Simulation summary

Si(100)-(2×1), with one H on each dimer atom, reaction Si-H* + Ru(cymene)(chd) → Si-Ru(chd)(cymene·H)* (Ru(cymene)(chd) = (1,3-cyclohexadiene)(p-cymene)ruthenium), 1.18 nm² cell, gas at 10 Pa by transition-state theory on HSE06-D3(BJ)//r²SCAN+rVV10 (remark: r2SCAN+rVV10 missed its lab check on sticking probabilities; a higher saddle may lie on the way; a lower path may exist; crowded by its periodic images; the product can fall back, so it assumes a further step that takes 1 s; the product is barely a minimum; with estimated vibrations) => log10 of the net turnover frequency in s⁻¹ at 150 °C, neglecting competing reactions -15.7, log10 of the net turnover frequency in s⁻¹ at 250 °C, neglecting competing reactions -15.5, log10 of the net turnover frequency in s⁻¹ at 350 °C, neglecting competing reactions -15.3, log10 of the net turnover frequency in s⁻¹ at 450 °C, neglecting competing reactions -15.2
amorphous HfO2 film surface with an areal OH density of 6.7/nm², reaction O-[C4H12NSi]* + HfCl4 → O-HfCl3* + [C4H12NSi]Cl at a full inhibitor layer of bis(dimethylamino)dimethylsilane (bound by SiMe2(NMe2)2 + H* → SiC4H12N* + C2H7N; 1.7 per nm²), less one molecule per cell,, 1.19 nm² cell, gas at 10 Pa by transition-state theory on rev-vdW-DF2//r²SCAN+rVV10 (remark: not checked against measurements; from a constrained structure, not a true saddle; one patch of a glass that a learned potential made; other bonds change too; with estimated vibrations) => log10 of the net turnover frequency in s⁻¹ at 150 °C, neglecting competing reactions -7.0, log10 of the net turnover frequency in s⁻¹ at 250 °C, neglecting competing reactions -3.2, log10 of the net turnover frequency in s⁻¹ at 350 °C, neglecting competing reactions -0.7
breakup of surface-bound CHNH into surface-bound CNH and H fragments on (021)-oriented, Si-terminated C49 TiSi2 (crystal axes chosen so that a < c < b) by harmonic transition-state theory on optB88-vdW//rev-vdW-DF2 (remark: the same calculation in rev-vdW-DF2 missed its lab check on barriers) => log10 kf(200 °C) in s⁻¹ 6.4, log10 kf(300 °C) in s⁻¹ 7.5, log10 kf(400 °C) in s⁻¹ 8.3, log10 of the reverse rate constant in s⁻¹ at 300 °C, per site at unit coverages 9.2
cleavage of the CF3CH2–CHF2 bond in gas-phase CF3CH2CHF2, parent molecule: 1,1,1,3,3-pentafluoropropane by CCSD(T)//ωB97X-D3(BJ) (remark: not checked against measurements) => bond dissociation energy (BDE) at 0 K 4.07 eV